DFT results

According to r²SCAN, B on the Si site at the Σ11 (113)[1-10] symmetric tilt grain boundary in fluorite NiSi2 (substitutional at a Si site 3.1 Å from the GB plane, one solute per 0.72 nm²) (remark: not checked against measurements) has a solute binding energy relative to a substitutional site in bulk NiSi2, negative if bound of 0.08 eV.
According to r²SCAN, Si substituting for Ni at the metastable form of the coincidence interface of Si-terminated NiSi2(111) with O-terminated α-quartz SiO2(0001) (substituting on the most open Ni site, one antisite atom per 0.88 nm², matched at 7:4 surface cells, rotated by 19.1°, SiO2 strained by 2.4% and 2.4%) (remark: not checked against measurements; an idealized interface, with no sites tried inside the SiO2; the partner has distorted; the clean interface may be only metastable) has a solute binding energy relative to a substitutional site in bulk NiSi2, negative if bound of -2.88 eV.